Compound, Symmetry, System, observed, Functional, net magnetic moment μ [μB per atom]
Co2RhFe3, Pmma, -, -, DFT-LDA, 2.19
PdCoFe2, P4/mmm, -, -, r2SCAN meta-GGA, 2.09
VMoS4, P-6m2, "+1.5% biaxial strain parallel to (0001), zero out-of-plane strain", -, DFT (PBEsol), 0.11
WFe2B3, C2/m, -, -, DFT-LDA, 0.27
FeCrBa2O5, Cc, -, -, r2SCAN meta-GGA, 0.00
TiP, P-6m2, -, -, LDA (VWN), 0.21
CrFeAl2Ge2, P-4m2, -, -, DFT (PBE), 0.48
NiPtCo2Fe4, Amm2, -2.4% [100] uniaxial strain, -, DFT (PBEsol), 1.87
magnetite (Fe3O4), Fd-3m, -1.6% biaxial strain in the (001) plane, "unstrained Fe3O4 (spinel, Fd-3m): saturation moment per atom 0.6 μB", DFT (PBEsol), 0.57
V2CaNa2O7, I4/mmm, -, -, r2SCAN meta-GGA, 0.00
MnAuSi, Cm, -, -, DFT (PBE), 0.36
RhCo, Pm-3m, -, -, DFT (PBEsol), 1.54
MnCoPtCu, Pmmm, -, -, revPBE, 1.32
Rb2Co4Zn2O7, P42/mnm, -, -, r2SCAN meta-GGA, 0.00
VZr2N, P6_3/mmc, -, -, RPBE, 0.37
VSSe, -, sheet, -, DFT (PBEsol), 0.10